{"compound": "glassy Ge30Si16S27Se27", "method": "r2SCAN with HSE06's shift", "remark": "a learned potential made the glass", "n at 1550 nm": 2.744}
{"compound": "amorphous Ge25Sb14Ga6Se55", "method": "r2SCAN with HSE06's shift", "remark": "a learned potential made the glass", "n at 1550 nm": 3.290}
{"compound": "glassy As36Te40Se24", "method": "r2SCAN with HSE06's shift", "remark": "a learned potential made the glass", "n at 1550 nm": 3.800}
{"compound": "amorphous As50S50", "method": "r2SCAN with HSE06's shift", "remark": "a learned potential made the glass", "n at 1550 nm": 2.603}
{"compound": "glassy Ge50Sb6Se44", "method": "r2SCAN with HSE06's shift", "remark": "a learned potential made the glass", "n at 1550 nm": 3.983}
{"compound": "glassy Si30Ge18Te36Se16", "method": "r2SCAN with HSE06's shift", "remark": "a learned potential made the glass", "n at 1550 nm": 3.186}
{"compound": "glassy Sb29Ge20Si20Te31", "method": "r2SCAN with HSE06's shift", "remark": "a learned potential made the glass", "n at 1550 nm": 4.642}
{"compound": "glassy Ge10Se90", "method": "r2SCAN with HSE06's shift", "remark": "a learned potential made the glass", "n at 1550 nm": 2.584}
{"compound": "glassy Ge30Sb11S59", "method": "r2SCAN with HSE06's shift", "remark": "a learned potential made the glass", "n at 1550 nm": 2.546}
{"compound": "glassy Ge39As22Te39", "method": "r2SCAN with HSE06's shift", "remark": "a learned potential made the glass", "n at 1550 nm": 4.691}
{"compound": "glassy As16Te84", "method": "r2SCAN with HSE06's shift", "remark": "a learned potential made the glass", "n at 1550 nm": 4.672}
{"compound": "glassy Ge42Ga19Ag5Se34", "method": "r2SCAN with HSE06's shift", "remark": "a learned potential made the glass", "n at 1550 nm": 4.312}
{"compound": "glassy Ge39Te54Se7", "method": "r2SCAN with HSE06's shift", "remark": "a learned potential made the glass", "n at 1550 nm": 4.466}
{"compound": "amorphous As23Se77", "method": "r2SCAN with HSE06's shift", "remark": "a learned potential made the glass", "n at 1550 nm": 2.703}
{"compound": "glassy As29Se38Te33", "method": "r2SCAN with HSE06's shift", "remark": "a learned potential made the glass", "n at 1550 nm": 3.490}
{"compound": "glassy Ge9Ag5Te66S20", "method": "r2SCAN with HSE06's shift", "remark": "a learned potential made the glass", "n at 1550 nm": 4.293}